Computed values

| Crystal | Space group | Method | Bulk modulus [GPa] |
|---|---|---|---|
| Mg2NiO4 | Cmmm | r2SCAN+U | 140 |
| SnPbGa₃Hf₁₀C₆ | P3m1, #156 | PBEsol | 140 |
| GaPdF₇ | P1̄, #2 | r2SCAN+rVV10 | 41 |
| Ta₂Cs₃As₄O₁₂Cl | P2₁/c, #14 | r2SCAN | 25 |
| Mg2Co2NiSi | Cmcm | PBEsol | 142 |
| V₇Li₂S₈ | P3̄m1, #164 | r2SCAN | 88 |
| V₂Ag₃O₈ | P1̄, #2 | r2SCAN+U | 48 |
| CuHf₁₀C₈S₄ | P2/m, #10 | r2SCAN | 159 |
| SnSrF₆ | R3̄, #148 | r2SCAN | 51 |
| HfNi12Zn3 | Im-3m | r2SCAN | 193 |
| Ir₂CdSe₄ | Fd3̄m, #227 | r2SCAN+rVV10 | 104 |
| Ba8Ta15TcO47F | P1 | r2SCAN | 94 |